First-principles data

compound	symmetry	theory	result	expt.
Y12CaLi3O12N4	Im-3m	DFT (r2SCAN)	mass density 5.33 g/cm^3; E_compound − E_competing phases 79 meV/atom; atomisation energy per atom 6.27 eV atom⁻¹; density of states at the Fermi energy 0.14 per eV per atom	-
orthorhombic lanthanum manganite	-	DFT (r2SCAN)	mass density 6.68 g/cm^3; E_compound − E_competing phases -31 meV/atom; atomisation energy per atom 6.15 eV atom⁻¹; density of states at the Fermi energy 0.09 per eV per atom	density = 6.84 g/cm³, cohesive energy = 6.084 eV per atom (perovskite)
NiSc	Pm-3m	DFT (r2SCAN)	mass density 5.53 g/cm^3; E_compound − E_competing phases -48 meV/atom; atomisation energy per atom 4.81 eV atom⁻¹; density of states at the Fermi energy 0.65 per eV per atom	-
Be2Ni2P	P3m1	DFT (r2SCAN)	mass density 5.39 g/cm^3; atomisation energy per atom 4.49 eV atom⁻¹; density of states at the Fermi energy 0.225 per eV per atom	-